Ba5GeSi2 (I4/mcm) by r2SCAN → colour parameter L* 73, color coordinate a* -4, CIELAB yellow-blue coordinate b* 9, C* value in CIELAB color space 9
CaAu2Sn (Fm-3m) by r2SCAN → colour parameter L* 89, color coordinate a* 5, CIELAB yellow-blue coordinate b* 3, C* value in CIELAB color space 6
Y4RuSe3 (Cmmm) by r2SCAN → colour parameter L* 67, color coordinate a* -7, CIELAB yellow-blue coordinate b* 1, C* value in CIELAB color space 7
Ca2Pd3PtAl4 (P-4m2) by r2SCAN → colour parameter L* 87, color coordinate a* -2, CIELAB yellow-blue coordinate b* 8, C* value in CIELAB color space 9
LaSnTe (P4/nmm) by r²SCAN+rVV10 → colour parameter L* 62, color coordinate a* 3, CIELAB yellow-blue coordinate b* -8, C* value in CIELAB color space 8
Rh6IrPd (C2/m) by r2SCAN → colour parameter L* 92, color coordinate a* 0.00, CIELAB yellow-blue coordinate b* 2, C* value in CIELAB color space 2
ordered NiAs0.5P0.5 (P21/c) by r2SCAN → colour parameter L* 78, color coordinate a* 1, CIELAB yellow-blue coordinate b* 2, C* value in CIELAB color space 2
NiCuAuZn (Pmmm) by r2SCAN → colour parameter L* 83, color coordinate a* -2, CIELAB yellow-blue coordinate b* 0.00, C* value in CIELAB color space 2
Ti6MnP2 (P-62m) by r2SCAN → colour parameter L* 79, color coordinate a* 2, CIELAB yellow-blue coordinate b* 6, C* value in CIELAB color space 6
Sc5Pt6Sn (Immm) by r2SCAN → colour parameter L* 75, color coordinate a* 4, CIELAB yellow-blue coordinate b* 19, C* value in CIELAB color space 20
HfNbCAs (P63mc) by r2SCAN → colour parameter L* 74, color coordinate a* 3, CIELAB yellow-blue coordinate b* 5, C* value in CIELAB color space 6
SrAg2GaGe (Imm2) by r2SCAN → colour parameter L* 77, color coordinate a* 0.00, CIELAB yellow-blue coordinate b* -5, C* value in CIELAB color space 5
Y2Pd5In (I4mm) by r2SCAN → colour parameter L* 76, color coordinate a* 1, CIELAB yellow-blue coordinate b* -1, C* value in CIELAB color space 1
MnPd6Ge (P4/mmm) by r2SCAN → colour parameter L* 82, color coordinate a* -1, CIELAB yellow-blue coordinate b* -1, C* value in CIELAB color space 2
Pt4Cu3Al2 (P-3m1) by r2SCAN → colour parameter L* 81, color coordinate a* 2, CIELAB yellow-blue coordinate b* 7, C* value in CIELAB color space 7
ErRh2Ge2 (I4/mmm) by r2SCAN → colour parameter L* 76, color coordinate a* 0.00, CIELAB yellow-blue coordinate b* 7, C* value in CIELAB color space 7